Calculations on Cs4GaI5 in I4 with RS-DDH+SOC yield a calculated minimum direct band gap of 5.284 eV.
Calculations on MnOsSi4 in P4/mmm with PBEsol yield an elastic modulus C33 of 444.9 GPa, an elastic modulus C44 of 105.1 GPa, a Poisson's ratio (Voigt–Reuss–Hill average) of 0.238, a polycrystalline P-wave velocity of 7.034 km/s, a polycrystalline transverse sound velocity of 4.126 km/s and a Debye temperature derived from elastic moduli of 569.8 K.
With r²SCAN, we obtain for TaMo3 in Immm (strained +1.5% in shear between [010] and [001]) (remark: without LO-TO splitting) a maximum zone-center phonon frequency (no LO-TO splitting) of 262 cm-1.
With LDA, we obtain for BiAsSeTe2 in R-3m a calculated band gap of 0.2 eV.